compound & symmetry & system & theory & remark & result \\
\hline
TaN & P-6m2 & free-standing 0.72 nm thick (0001) film, 5 atomic layers, both faces Ta-terminated, with 6.7 H atoms/nm² adsorbed in an ordered layer on the top face, 300 K, current along [11-20] & r2SCAN & not checked against measurements; magnetic here, unlike the bulk, perhaps spuriously; functionals differ widely on its moments; not relaxed again in its lowest spin state; another spin state competes & ballistic conductance normalised to width 4.06 G₀/nm; specific ballistic conductance G$_b$/A 0.436 ×10¹⁵ S/m²; ratio of ballistic conductance per cross-sectional area to that of the bulk 12.2; σ/σ$_{bulk}$ in the constant relaxation time approximation with τ = τ$_{bulk}$ 10.6; percentage of ballistic conductance carried by majority-spin electrons 28 %; ballistic conductance relative to the clean film along the same crystal direction 0.665 \\
cubic Al1 Pt1 & P2$_1$3, cubic & unsupported 4.88-nm-thick nanosheet with (100) faces, made, 40-atomic-layer slab, Al/Pt termination on both sides, each cleaved 0.92 Å above the next Al/Pt layer, in-plane current along the more conductive <100> direction at 300 K & r2SCAN & not checked against measurements & ballistic conductance per width G/W at -0.2 eV relative to the Fermi level 18.9 G₀/nm; ballistic conductance per width G/W at -0.1 eV relative to the Fermi level 13.6 G₀/nm; ballistic conductance per width G/W at +0.1 eV relative to the Fermi level 10.2 G₀/nm; ballistic conductance per width G/W at +0.2 eV relative to the Fermi level 11.0 G₀/nm \\
hexagonal TaSi$_2$ (tantalum disilicide) & P6$_2$22, hexagonal & unsupported 1.61-nm-thick nanosheet with (10$\bar{1}$0) faces, made, 23-layer slab, Si-terminated on both sides, outermost Si–Si interlayer spacing 0.66 Å before relaxation, transport along [1$\bar{2}$10] at 300 K & PBEsol on rescaled r2SCAN geometries & not checked against measurements & ballistic conductance per width G/W at -0.2 eV relative to the Fermi level 4.75 G₀/nm; ballistic conductance per width G/W at -0.1 eV relative to the Fermi level 4.84 G₀/nm; ballistic conductance per width G/W at +0.1 eV relative to the Fermi level 5.22 G₀/nm; ballistic conductance per width G/W at +0.2 eV relative to the Fermi level 4.56 G₀/nm \\
tetragonal NbAs (niobium monoarsenide) & I4$_1$md, tetragonal & unsupported 0.68-nm-thick nanosheet with (112) faces, made, 6-atomic-layer slab with inequivalent surfaces, ordered O overlayer adsorbed on the Nb-terminated top at a coverage of 3.2 atoms nm⁻², current in the [1$\bar{1}$0] direction at 300 K & RPBE on rescaled r2SCAN geometries & not checked against measurements; functionals differ widely on its moments; another spin state competes & ballistic conductance per width G/W at -0.2 eV relative to the Fermi level 1.10 G₀/nm; ballistic conductance per width G/W at -0.1 eV relative to the Fermi level 1.39 G₀/nm; ballistic conductance per width G/W at +0.1 eV relative to the Fermi level 2.05 G₀/nm; ballistic conductance per width G/W at +0.2 eV relative to the Fermi level 2.29 G₀/nm \\
Ta2Si & I4/mcm & free-standing 1.03 nm thick (100) film, 10 atomic layers, both faces Si-terminated, 300 K, current along [001] & PBEsol on rescaled r2SCAN geometries & not checked against measurements & ballistic conductance normalised to width 7.10 G₀/nm; specific ballistic conductance G$_b$/A 0.537 ×10¹⁵ S/m²; ratio of ballistic conductance per cross-sectional area to that of the bulk 1.07; σ/σ$_{bulk}$ in the constant relaxation time approximation with τ = τ$_{bulk}$ 1.19 \\
hexagonal Co (cobalt metal) & P6$_3$/mmc, hexagonal & unsupported 2.98-nm-thick nanosheet with (10$\bar{1}$0) faces, made, 28 atomic planes, top and bottom Co-terminated and truncated 0.71 Å above the next plane, [1$\bar{2}$10] transport at 300 K & RPBE on rescaled PBEsol geometries & not checked against measurements; a lower magnetic state may have been missed & ballistic conductance per width G/W at -0.2 eV relative to the Fermi level 39.8 G₀/nm; ballistic conductance per width G/W at -0.1 eV relative to the Fermi level 40.8 G₀/nm; ballistic conductance per width G/W at +0.1 eV relative to the Fermi level 43.2 G₀/nm; ballistic conductance per width G/W at +0.2 eV relative to the Fermi level 44.3 G₀/nm \\
Re & P63/mmc & free-standing 0.48 nm thick (10-10) film, 4 atomic layers, both faces Re-terminated and cut 0.80 Å above the next layer, 300 K, current along [1-210] & PBEsol on rescaled r2SCAN geometries & not checked against measurements & ballistic conductance normalised to width 9.46 G₀/nm; specific ballistic conductance G$_b$/A 1.54 ×10¹⁵ S/m²; ratio of ballistic conductance per cross-sectional area to that of the bulk 1.33; σ/σ$_{bulk}$ in the constant relaxation time approximation with τ = τ$_{bulk}$ 1.27 \\
cubic CoSi (cobalt monosilicide) & P2$_1$3, cubic & unsupported 0.62-nm-thick nanosheet with (110) faces, made, 12 layers, Si on both surfaces, cut plane 0.58 Å above the next Co/Si layer, 3.7 F per nm² as an ordered adlayer on the top surface, 300 K, current in the [1$\bar{1}$0] direction & r2SCAN & not checked against measurements; magnetic here, unlike the bulk, perhaps spuriously; functionals differ widely on its moments; very sensitive to the Fermi level & ballistic conductance normalised to width 0.822 G₀/nm; specific ballistic conductance G$_b$/A 0.103 ×10¹⁵ S/m²; ratio of ballistic conductance per cross-sectional area to that of the bulk 1.56; σ/σ$_{bulk}$ in the constant relaxation time approximation with τ = τ$_{bulk}$ 2.81; percentage of ballistic conductance carried by majority-spin electrons 99 %; ballistic conductance relative to the clean film along the same crystal direction 0.636 \\
tetragonal MoSi$_2$ (moly disilicide) & I4/mmm, tetragonal & unsupported 0.59-nm-thick nanosheet with (101) faces, made, 6-atomic-layer slab, both surfaces Si-terminated, unrelaxed spacing of 0.99 Å to the subsurface Mo layer, ordered N adlayer (7.4 atoms/nm²) on the top surface, T = 300 K, transport along [1$\bar{1}$$\bar{1}$] & PBEsol on rescaled r2SCAN geometries & not checked against measurements; partly reconstructed from the ideal cut; functionals differ widely on its moments & ballistic conductance per width G/W at -0.2 eV relative to the Fermi level 3.63 G₀/nm; ballistic conductance per width G/W at -0.1 eV relative to the Fermi level 3.36 G₀/nm; ballistic conductance per width G/W at +0.1 eV relative to the Fermi level 3.74 G₀/nm; ballistic conductance per width G/W at +0.2 eV relative to the Fermi level 3.72 G₀/nm \\
tetragonal Al$_3$Zr (zirconium trialuminide) & I4/mmm, tetragonal & unsupported 0.71-nm-thick nanosheet with (110) faces, made, D0_23, 5-layer slab, both surfaces Al-terminated, T = 300 K, transport along [1$\bar{1}$0] & r2SCAN & not checked against measurements & ballistic conductance normalised to width 3.85 G₀/nm; specific ballistic conductance G$_b$/A 0.423 ×10¹⁵ S/m²; ratio of ballistic conductance per cross-sectional area to that of the bulk 0.984; σ/σ$_{bulk}$ in the constant relaxation time approximation with τ = τ$_{bulk}$ 0.528 \\
tetragonal Al3 Ru2 & I4/mmm, tetragonal & unsupported 1.43-nm-thick nanosheet with (001) faces, made, 10-atomic-layer slab, both surfaces Al-terminated, unrelaxed spacing of 1.26 Å to the subsurface Ru layer, T = 300 K, transport along [010] & PBEsol + non-self-consistent spin-orbit coupling on rescaled r2SCAN geometries & not checked against measurements & ballistic conductance normalised to width 9.07 G₀/nm; specific ballistic conductance G$_b$/A 0.493 ×10¹⁵ S/m²; ratio of ballistic conductance per cross-sectional area to that of the bulk 1.00; σ/σ$_{bulk}$ in the constant relaxation time approximation with τ = τ$_{bulk}$ 1.12 \\
Nb3Al & Pm-3n & free-standing 0.46 nm thick (100) film, 3 atomic layers, both faces Al/Nb-terminated, 300 K, current along the more conductive in-plane <100> axis & RPBE on rescaled r2SCAN geometries & not checked against measurements; functionals differ widely on its moments & ballistic conductance normalised to width 4.29 G₀/nm; specific ballistic conductance G$_b$/A 0.724 ×10¹⁵ S/m²; ratio of ballistic conductance per cross-sectional area to that of the bulk 0.754; σ/σ$_{bulk}$ in the constant relaxation time approximation with τ = τ$_{bulk}$ 0.941; percentage of ballistic conductance carried by majority-spin electrons 60 % \\